Calculated properties

Q: What does optB88-vdW give for Hf2IrRhAs2 (space group P-4m2, #115)?
A: The HfRhAs–HfIrAs mixing energy (F-43m endmembers as reference) is 0.203 meV per atom.

Q: What does LAK give for Hf4IrRh3As4 (space group P-43m, #215)?
A: The HfRhAs–HfIrAs mixing energy (F-43m endmembers as reference) is 0.363 meV per atom.